According to r2SCAN, the recoil ejection of O from the surface of pristine (100) facet of MgO (O on top of the slab, bound to the surface by 5 O-Mg bonds, kicked 50° off the outward normal along a random unobstructed azimuth, 1.41 nm² lateral cell, 0 K) has a ⟨d(O-Mg)⟩ to the surface before the kick of 2.10 angstrom, a Bader partial charge on the recoil oxygen atom before it is kicked of -1.67 e and a mean Bader charge ⟨q_Mg⟩ of its bonding partners before the recoil of 1.67 e.